We ran r2SCAN on the Si$_\text{Ga}$–Si$_\text{Ga}$ center in InGaZnO$_{4}$ (P2/m, #10) (Ga and Zn ordered in rows, charge +2, Ci but nearly C2h symmetry, local vibrational mode: the highest of 8) (remark: its lab check passed, but had no case like this) and found that its harmonic frequency is 941 cm^-1 and its harmonic frequency with ³⁰Si replacing ²⁸Si at both Si sites of the defect is 929 cm^-1.
We ran r2SCAN on B on Mg's site next to Ti on Mg's site in MgO (Fm-3m) (charge +2, C1 but nearly Cs symmetry, local vibrational mode: the 3rd highest of 4, mostly of atoms other than the defect's B) (remark: its lab check passed, but had no case like this) and found that its harmonic frequency is 862 cm^-1 and its mode wavenumber in the harmonic approximation (defect B as B-10 rather than B-11) is 864 cm^-1.
When Al on Si's site next to C on O's site in α-quartz SiO2 (P3221) (charge +3, C1 symmetry, local vibrational mode: the only one, mainly a stretch of O-C) is calculated with HSE06 at r²SCAN's lattice (remark: its lab check passed, but had no case like this; the structure may be metastable in r2SCAN), the harmonic frequency is 2418 cm^-1.
When the band of the Ge-H stretch of GeH bonded to three Si (one mode per cell) at the reacting site after the step H* + H* → H2(g) (with one atom from each of two neighbouring top atoms that aren't dimerised (SiH-H and GeH-H); each site atom also has an outer H) on Si(001)-(2×1) surface covered with adsorbed hydrogen (computational cell 2.4 nm² in area) is calculated with rev-vdW-DF2 (remark: the product may have lower forms), the harmonic vibrational frequency is 1984 cm^-1.